Computed values

With BEEF-vdW, we obtain for trigonal NaGaSe<sub>2</sub> (space group P-3m1) a C<sub>13</sub> of 16.93 GPa, a C<sub>33</sub> of 79.75 GPa, a C<sub>44</sub> of 17.57 GPa, a ν (Hill average) of 0.310, an isotropic aggregate V<sub>P</sub> of 3.821 km s⁻¹ and a transverse sound velocity v<sub>t</sub> of the polycrystalline aggregate of 2.005 km s⁻¹.
Calculations on tetragonal RhNi<sub>2</sub>Mg<sub>3</sub> (space group P4/mmm) with DFT-r2SCAN yield an atomic volume of 14.1 Å³ per atom.